Calculated properties

Crystal	Space group	Theory	Plasma frequency [eV]	Rms Fermi velocity [×10⁵ m/s]	Resistivity times mean free path [×10⁻¹⁶ Ω m²]	Lowest plasma frequency [eV]	Highest plasma frequency [eV]	Resistivity times mean free path along best axis [×10⁻¹⁶ Ω m²]
In1 Nb3 S6	P6$_3$/mcm, no. 193	DFT (r2SCAN)	2.23	3.25	33.7	2.19	2.32	31.0